optB88-vdW//r²SCAN+rVV10 run on disordered RuO2 layer on Ru(0001), with 3.8 OH per nm² (a model of ruthenium's native oxide), reaction Hf(NMe2)4 → C8H23HfN4* + H* (by C-H scission; Hf(NMe2)4 = tetrakis(dimethylamido)hafnium) at a full inhibitor layer of butanethiol (bound by BuSH + OH* → C4H9S* + H2O; 3.8 per nm²), less one molecule per cell,, 1.57 nm² cell (remark: not checked against measurements; its electronic state is in doubt; one patch of a glass that a learned potential made; the reference layer relaxed to a lower form) finished: energy of the adsorbed products relative to the separated reactants = -0.55 eV
r²SCAN+rVV10 run on amorphous HfO2 with 6.7×10¹⁴ OH/cm², reaction O-H* + HfCp(NMe2)3 → O-Hf(C5H5)(NMe2)2* + HNMe2 (HfCp(NMe2)3 = (cyclopentadienyl)tris(dimethylamido)hafnium) at a full inhibitor layer of trimethoxy(phenyl)silane (bound by SiPh(OMe)3 + H* → SiC8H11O2* + CH4O; 2.5 per nm²), less one molecule per cell,, lateral cell area: 1.19 nm² (remark: not checked against measurements; a surface atom is drawn up, over an unknown barrier; one patch of a glass that a learned potential made; the reference layer relaxed to a lower form) finished: energy of the adsorbed products relative to the separated reactants = -0.77 eV, reaction energy from the separated reactants to the separated products = -0.45 eV
rev-vdW-DF2//r²SCAN+rVV10 run on amorphous SiO2 with 4.1×10¹⁴ OH/cm², reaction O-[C4H12NSi]* + Mo(NMe2)4 → O-Mo(NMe2)3* + [C4H12NSi]NMe2 (Mo(NMe2)4 = tetrakis(dimethylamido)molybdenum) at a full inhibitor layer of bis(dimethylamino)dimethylsilane (bound by SiMe2(NMe2)2 + H* → SiC4H12N* + C2H7N; 2.1 per nm²), lateral cell area: 1.45 nm² (remark: not checked against measurements; one patch of a glass that a learned potential made; the slab has a lower form) finished: reaction energy from the separated reactants to the separated products = 0.41 eV
rev-vdW-DF2//r²SCAN+rVV10 run on Si(110), with one H on each top Si atom, reaction Si-H* + Si3H8 → Si-SiH2(SiH3)* + SiH4, 1.25 nm² cell (remark: not checked against measurements) finished: energy of the adsorbed products relative to the separated reactants = -0.46 eV, reaction energy from the separated reactants to the separated products = -0.27 eV, ΔE_des (gaseous product) = 0.19 eV
RPBE//r²SCAN+rVV10 run on clean (111) surface of platinum, reaction Ru(EtCp)(dmpd) → Ru(EtCp)* + dmpd* (Ru(EtCp)(dmpd) = (2,4-dimethylpentadienyl)(ethylcyclopentadienyl)ruthenium), lateral cell area: 1.07 nm² (remark: not checked against measurements; its electronic state is in doubt) finished: energy of the adsorbed products relative to the separated reactants = 0.34 eV
r²SCAN+rVV10 run on bare W(110), reaction [C2H3O2]* + WF6 → F* + [C2H3O2]WF5* at a full inhibitor layer of acetic acid (bound by AcOH → C2H3O2* + ½ H2; 7.4 per nm²), less one molecule per cell,, 1.48 nm² cell (remark: not checked against measurements) finished: energy of the adsorbed products relative to the separated reactants = -0.14 eV
optB88-vdW//r²SCAN+rVV10 run on clean (0001) surface of ruthenium, reaction Ru(tmm)(CO)3 → Ru(tmm)(CO)2* + CO* (Ru(tmm)(CO)3 = tricarbonyl(trimethylenemethane)ruthenium) at a full inhibitor layer of diethyl sulfide (bound by Et2S → C2H5S* + C2H5*; 2.5 per nm²), lateral cell area: 1.57 nm² (remark: not checked against measurements; the inhibitors move aside, over an unknown barrier) finished: energy of the adsorbed products relative to the separated reactants = -1.52 eV
optB88-vdW//r²SCAN+rVV10 run on H-terminated Si0.5Ge0.5(100)-(2×1) (one H per dimer atom), reaction Si-H* + Ru(dmbd)(CO)3 → Si-Ru(CO)3(dmbd·H)* (Ru(dmbd)(CO)3 = tricarbonyl(2,3-dimethylbutadiene)ruthenium), lateral cell area: 1.22 nm² (remark: not checked against measurements; one random arrangement of the alloy) finished: energy of the adsorbed products relative to the separated reactants = -0.45 eV
RPBE//r²SCAN+rVV10 run on clean (111) surface of copper, reaction Ru(PhEt)(Et-chd) → C16H21Ru* + H* (by C-H scission; Ru(PhEt)(Et-chd) = (1-ethyl-1,4-cyclohexadiene)(ethylbenzene)ruthenium), lateral cell area: 1.48 nm² (remark: not checked against measurements) finished: energy of the adsorbed products relative to the separated reactants = 1.90 eV
optB88-vdW//r²SCAN+rVV10 run on clean TiN(100), reaction [C5H7O2]* + Ru(cymene)(chd) → [C5H7O2]Ru(cymene)* + chd (Ru(cymene)(chd) = (1,3-cyclohexadiene)(p-cymene)ruthenium) at a full inhibitor layer of acetylacetone (enol) (bound by Hacac → C5H7O2* + ½ H2; 3.4 per nm²), less one molecule per cell,, lateral cell area: 1.78 nm² (remark: not checked against measurements; a spectator ligand has slipped on or left its metal) finished: reaction energy from the separated reactants to the separated products = 2.11 eV
optB88-vdW//r²SCAN+rVV10 run on a-WO3 surface (4.1 OH nm⁻²) representing the native oxide of tungsten, reaction O-H* + HfCl4 → O-HfCl3* + HCl at a full inhibitor layer of trimethoxy(propyl)silane (bound by Si(nPr)(OMe)3 + H* → SiC5H13O2* + CH4O; 2.0 per nm²), lateral cell area: 1.46 nm² (remark: not checked against measurements; one patch of a glass that a learned potential made) finished: energy of the adsorbed products relative to the separated reactants = -0.48 eV, reaction energy from the separated reactants to the separated products = -0.17 eV
optB88-vdW//r²SCAN+rVV10 run on bare Mo(110), reaction MoCl5 → MoCl4* + Cl* at a full inhibitor layer of pinacolborane (bound by HBpin → BC6H12O2* + ½ H2; 2.6 per nm²), less one molecule per cell,, 1.54 nm² cell (remark: not checked against measurements; other bonds change too) finished: energy of the adsorbed products relative to the separated reactants = -7.29 eV
rev-vdW-DF2//r²SCAN+rVV10 run on amorphous Si3N4 with 4.3 NH2 and 4.3 NH per nm², reaction [C2H4S2]H* + Hf(NMe2)4 → [C2H4S2]Hf(NMe2)3* + HNMe2 (Hf(NMe2)4 = tetrakis(dimethylamido)hafnium) at a full inhibitor layer of 1,2-ethanedithiol (bound by ethanedithiol + NH2* → C2H5S2* + NH3; 3.4 per nm²), 1.16 nm² cell (remark: not checked against measurements; its edge-sharing tetrahedra may be unusually reactive; one patch of a glass that a learned potential made; the reference layer relaxed to a lower form; the slab has a lower form) finished: energy of the adsorbed products relative to the separated reactants = -1.71 eV, reaction energy from the separated reactants to the separated products = -0.95 eV
optB88-vdW//r²SCAN+rVV10 run on clean (0001) surface of cobalt, reaction HfCl4 → HfCl3* + Cl* at a full inhibitor layer of butylphosphonic acid (bound by BuPO3H2 → PC4H10O3* + ½ H2; 5.4 per nm²), less one molecule per cell,, lateral cell area: 1.47 nm² (remark: not checked against measurements; the inhibitors move aside, over an unknown barrier) finished: energy of the adsorbed products relative to the separated reactants = -0.65 eV
HSE06-D3(BJ)//r²SCAN+rVV10 run on model of the native oxide film on cobalt, wurtzite CoO(0001) with bridging OH at a surface density of 5.7 nm⁻², reaction C6H11* + H2O → C6H12O + H* at a full inhibitor layer of 3-hexyne (bound by hexyne + H* → C6H11*; 2.8 per nm²), lateral cell area: 1.40 nm² (remark: r2SCAN+rVV10 missed its lab check on layers' densities and losses) finished: energy of the adsorbed products relative to the separated reactants = -0.01 eV, reaction energy from the separated reactants to the separated products = 1.11 eV, ΔE_des (gaseous product) = 1.12 eV
ωB97M-V//r²SCAN+rVV10 run on amorphous Al2O3 with 7.2×10¹⁴ OH/cm², reaction C10H23OSi* + H2 → C10H24OSi + H* at a full inhibitor layer of (dimethylamino)dimethyl(octyl)silane (bound by SiMe2(nOct)(NMe2) + H* → SiC10H23* + C2H7N; 2.7 per nm²), lateral cell area: 1.11 nm² (remark: r2SCAN+rVV10 missed its lab check on layers' densities and losses; one patch of a glass that a learned potential made; the slab has a lower form) finished: energy of the adsorbed products relative to the separated reactants = 1.51 eV, reaction energy from the separated reactants to the separated products = 2.80 eV, ΔE_des (gaseous product) = 1.29 eV
HSE06-D3(BJ)//r²SCAN+rVV10 run on amorphous MoO3 with 4.1 OH/nm² (model of the native oxide on Mo), reaction Ru(tmm)(CO)3 → Ru(tmm)(CO)2* + CO (Ru(tmm)(CO)3 = tricarbonyl(trimethylenemethane)ruthenium) at a full inhibitor layer of butanethiol (bound by BuSH + OH* → C4H9S* + H2O; 4.1 per nm²), less one molecule per cell,, lateral cell area: 1.46 nm² (remark: not checked against measurements; one patch of a glass that a learned potential made) finished: energy of the adsorbed products relative to the separated reactants = 1.18 eV, reaction energy from the separated reactants to the separated products = 1.40 eV